Q: What does harmonic transition-state theory on optB88-vdW//rev-vdW-DF2 give for the splitting of surface-bound SiHCl<sub>3</sub> into adsorbed SiHCl<sub>2</sub> and one chlorine adatom on the silicon-terminated (110) face of Mo<sub>3</sub>Si precovered with 5.9 iodine atoms per square nanometer (1.35 nm² cell) (remark: the same calculation in rev-vdW-DF2 missed its lab check on clean surfaces' barriers; an adsorbed state may be short-lived; the layer rearranges into a higher form than its reference, and a lower one may exist; only an estimate, as no saddle converged)?
A: The log10 of the backward rate constant in s⁻¹ (300 °C, per site at unit coverages) is 9.8.

Task: estimate the harmonic transition-state theory on r2SCAN+rVV10//rev-vdW-DF2 result for the reaction H2O2* → 2 OH* on Mo(110) precovered with 1.1 PhMe per nm² (1.75 nm² cell) (remark: the same calculation in rev-vdW-DF2 missed its lab check on clean surfaces' barriers; a lower path, on which other bonds change too, may exist; no saddle, as the path falls straight to the products; may be too fast, as any rise to the separated fragments isn't counted; a reactant or product has no intact minimum).
Answer: log10 of the backward rate constant in s⁻¹ (300 °C, per site at unit coverages) -34.5

Task: estimate the harmonic transition-state theory on optB88-vdW//rev-vdW-DF2 result for the reaction SiH2I2* → SiH2I* + I* on Si-terminated tetragonal MoSi2(112) precovered with 19.4 Mo per nm² (1.24 nm² cell) (remark: the same calculation in rev-vdW-DF2 missed its lab check on clean surfaces' barriers; the surface itself rearranges; the layer rearranges into a lower form than its reference; an adsorbed state may be short-lived; the path may rise further; only an estimate, as no saddle converged; may be too fast, as any rise to the separated fragments isn't counted; a reactant or product has no intact minimum; further bonds break past the saddle).
Answer: log10 of the backward rate constant in s⁻¹ (300 °C, per site at unit coverages) -19.5

Task: estimate the harmonic transition-state theory on RPBE//rev-vdW-DF2 result for the loss of one H atom from adsorbed CH<sub>3</sub>CH<sub>2</sub>OH to the Ru(0001) surface, leaving CH<sub>3</sub>CH<sub>2</sub>O* and H*, at a CO precoverage of 9.8 per nm² (1.02 nm² cell) (remark: the barrier may be too high, as the path starts above the reactants' lowest state).
Answer: log10 of the backward rate constant in s⁻¹ (300 °C, per site at unit coverages) 4.2

Q: What does harmonic transition-state theory on r2SCAN+rVV10//rev-vdW-DF2 give for dissociation of adsorbed I2 into 2 adsorbed I atoms on Al/Ni-terminated NiAl(110) (remark: the same calculation in rev-vdW-DF2 missed its lab check on barriers; no saddle, as the path falls straight to the products; a reactant or product has no intact minimum)?
A: The log10 of the backward rate constant in s⁻¹ (300 °C, per site at unit coverages) is -7.0.

Q: What does harmonic transition-state theory on r2SCAN+rVV10//rev-vdW-DF2 give for the reaction cyclo[C(CCH2)CCHCHCH]* → cyclo[CCCHCHCH]* + CH2C* on Co/Si-terminated CoSi2(110) (remark: the same calculation in rev-vdW-DF2 missed its lab check on barriers; the surface itself rearranges; the barrier may be too low, as DFT didn't follow the whole path)?
A: The log10 of the backward rate constant in s⁻¹ (300 °C, per site at unit coverages) is 2.2.

Task: estimate the harmonic transition-state theory on rev-vdW-DF2 result for the reaction AlH(hfac)* → Al(hfac)* + H* on Ir(111) (hfac: hexafluoroacetylacetonate) (remark: this method missed its lab check on barriers; no saddle was found on the path).
Answer: log10 of the backward rate constant in s⁻¹ (300 °C, per site at unit coverages) 13.0

Q: What does harmonic transition-state theory on r2SCAN+rVV10//rev-vdW-DF2 give for the surface reaction hfac(ads) + N<sub>2</sub>H<sub>4</sub>(ads) → Hhfac(ads) + NH<sub>2</sub>NH(ads) on Rh(100) (Hhfac: hexafluoroacetylacetone (enol), hfac: hexafluoroacetylacetonate) (remark: the same calculation in rev-vdW-DF2 missed its lab check on barriers)?
A: The log10 of the backward rate constant in s⁻¹ (300 °C, per site at unit coverages) is 9.1.

Q: What does harmonic transition-state theory on r2SCAN+rVV10//rev-vdW-DF2 give for the reaction Cu(CH3CH(CH2)CH3)* + H* → Cu* + CH3CH(CH3)CH3* on Al/Cu-terminated θ-CuAl2(101) (remark: the same calculation in rev-vdW-DF2 missed its lab check on barriers; the barrier may be far too high, as the path may not begin at the reactant's lowest pose; the path may not begin at the reactant's pose)?
A: The log10 of the backward rate constant in s⁻¹ (300 °C, per site at unit coverages) is 1.1.

Task: estimate the harmonic transition-state theory on RPBE//rev-vdW-DF2 result for the reaction Hf(NH3)CpCl3* → Hf(NH2)CpCl3* + H* on Hf/N-terminated HfN(100) (remark: the barrier may be far too high, as the path may not begin at the reactant's lowest pose).
Answer: log10 of the backward rate constant in s⁻¹ (300 °C, per site at unit coverages) -12.3

Q: What does harmonic transition-state theory on r2SCAN+rVV10//rev-vdW-DF2 give for the dissociation step *CCC → *C2 + *C on the (110) facet of CoAl terminated by both Al and Co (remark: the same calculation in rev-vdW-DF2 missed its lab check on barriers; the program warned about an electronic state; the slab's lower magnetic state isn't used)?
A: The log10 of the backward rate constant in s⁻¹ (300 °C, per site at unit coverages) is 2.0.

Q: What does harmonic transition-state theory on rev-vdW-DF2 give for the reaction Al(CH3)2(Cp)* → Al(CH3)(Cp)* + CH3* on Al-terminated Ni2Al3(10-11) (remark: this method missed its lab check on barriers)?
A: The log10 of the backward rate constant in s⁻¹ (300 °C, per site at unit coverages) is 7.5 and the log10 of the reaction probability per collision from the gas (300 °C) is 0.0.

Task: estimate the harmonic transition-state theory on r2SCAN+rVV10//rev-vdW-DF2 result for the reaction PtO(Cp)* → Pt(Cp)* + O* on Pt(111) (remark: the same calculation in rev-vdW-DF2 missed its lab check on barriers).
Answer: log10 of the backward rate constant in s⁻¹ (300 °C, per site at unit coverages) 6.3

Q: What does harmonic transition-state theory on r2SCAN+rVV10//rev-vdW-DF2 give for the reaction Ni(CO)* → Ni* + CO* on Ni-terminated δ-Ni2Si(100) (axes b < a < c) precovered with 15.3 Si per nm² (1.05 nm² cell) (remark: the same calculation in rev-vdW-DF2 missed its lab check on clean surfaces' barriers; the surface itself rearranges; the barrier may be far too high, as the path may not begin at the reactant's lowest pose)?
A: The log10 of the backward rate constant in s⁻¹ (300 °C, per site at unit coverages) is 12.1.

Task: estimate the harmonic transition-state theory on rev-vdW-DF2 result for the reaction cyclo[CCHCHCHCHCH]* → cyclo[CCCHCHCHCH]* + H* on Ru/Si-terminated CsCl-type RuSi(110) precovered with 12.3 Si per nm² (0.97 nm² cell) (remark: this method missed its lab check on clean surfaces' barriers; the barrier may be too high, as the path starts above the reactants' lowest state; the surface itself rearranges).
Answer: log10 of the backward rate constant in s⁻¹ (300 °C, per site at unit coverages) 2.9

Q: What does harmonic transition-state theory on rev-vdW-DF2 give for Si<sub>2</sub>H<sub>6</sub>(ads) → SiH<sub>3</sub>SiH<sub>2</sub>(ads) + H(ads) on iPr-amd-precovered (1.3 nm⁻²) Ni/Si-terminated NiSi(111) (1.54 nm² cell, iPr-amd: N,N'-diisopropylacetamidinate) (remark: this method missed its lab check on clean surfaces' barriers; the layer rearranges into a higher form than its reference, and a lower one may exist; the barrier may be far too high, as the top wasn't joined to the reactant; no saddle, as the path falls straight to the products)?
A: The log10 of the backward rate constant in s⁻¹ (300 °C, per site at unit coverages) is -0.2.